Calculated properties

| crystal | case | method | remark | log10 [δ_sD_s (cm³/s)] across [100], 100 °C, stoichiometric compound | log10 [δ_sD_s (cm³/s)] across [100], 300 °C, stoichiometric compound | log10 [δ_sD_s (cm³/s)] across [100], 400 °C, stoichiometric compound |
|---|---|---|---|---|---|---|
| Ir adatom on the Si-terminated (011) surface of MnP-type IrSi | bulk-terminated, minimum-surface-energy termination | r2SCAN + transition-state theory with r2SCAN vibrations | this method missed its lab check on pure metals' adatoms; the perfect crystal would probably distort at 0 K; uses lower magnetic states in which it wasn't relaxed; the crystal distorts easily, so it may depend on the cell; may not be converged with the cell's size | -44.4 | -32.5 | -29.2 |